Computed values

tetragonal AgAl$_3$As$_2$Te$_2$ [#115]; SCAN+rVV10; volume: 26.1 Å³ per atom
triclinic Al$_5$Ge$_3$ [#1]; HSE06 hybrid DFT (remark: doubtful: it relaxed to a cell whose proportions differ from the given one's by over 8%); volume: 20.8 Å³ per atom